compound  space group  case  method  remark  result  lab value
AgCrS2  R3m  -1% biaxial strain in the (0001) plane  PBE+U  -  net spin moment 0.8 Bohr magnetons per atom  -
hcp Zn  P63/mmc  -1% uniaxial strain along [0001]  DFT (PBE)  -  a 2.634 Å; lattice constant c 5.066 Å; ρ_calc 7.131 g cm⁻³; mean NN distance 2.634 Å; distance from zinc to the closest atom in its first coordination shell 2.634 Å; first-shell Zn bond distance (max.) 2.954 Å  unstrained Zn (P63/mmc): density = 7.13 g/cm³ (at STP); unstrained Zn (hex, P63/mmc): a = 2.66 Å
elpasolite (AlNaK2F6)  -  -  DFT (PBEsol)  doubtful  directional harmonic mean hole mass ⟨1/mh*⟩⁻¹ 3.548 m_0  -
tetragonal ZrPbO2Br2  P4mm  -  DFT-LDA  -  conduction-band effective mass 1.12 m_0  -
TiPt3Si3Ge  Pm  -  vdW-DF-cx  -  ΔHf -0.6 eV per atom  -
wurtzite ZnS  P63mc  -  HSE06@PBE  -  computed electronic band gap 3.2 eV  band gap = 3.91 eV (2H, 2 K, gap at Gamma)
In2Ga2S3Se  P3m1  -  PBE+D3(BJ)  without LO-TO splitting  highest phonon wavenumber at q = 0 (without LO–TO splitting) 326 cm-1  -
Cd3ICl5  -  two-dimensional crystal  RPBE  doubtful  CBM depth below vacuum 3.5 eV  -
tetragonal NbHfPb2O6  P4/mmm  -  DFT (PBEsol)  -  cell volume per atom 14 Å³/atom  -
trigonal PbSiP2  P3m1  (0001)-plane biaxial strain: +1.6%, cell clamped out of plane  PBE+D3  -  energy relative to the unstrained structure 5.131 meV per atom; average in-plane stress (tensile positive) 1.891 GPa  -
tetragonal Al2InSc3N6  P4mm  +0.8% (001) biaxial strain  DFT (PBEsol)  -  computed smallest valence-to-conduction band gap at the same k-point 0.380 eV  -
tetragonal IrNiRuTi  P4mm  -  PET-OMat-S (machine-learned potential)  -  cell volume per atom 14 Å³/atom  -